Simulation summary

Within GGA-PBEsol, the P21/c phase of Hf0.5Zr0.5O2 (epitaxially strained to the (111) plane of the polar phase at +1% biaxial strain, in its own lowest-energy orientation, single Hf16Zr16O64 SQS) (remark: not checked against measurements) is found to have an orientationally averaged static dielectric constant, clamped cell of 20.6, a strain-clamped static relative permittivity normal to the film, long axis at about 55° and twofold axis at about 55° to the normal, which lies in the obtuse angle of 21.7, a mean electronic dielectric constant of 5.33, a smallest principal component of the clamped static dielectric tensor of 17.5, a second-largest principal static permittivity at constant strain of 21.4 and a largest principal low-frequency dielectric constant, clamped (fixed strain) of 22.7.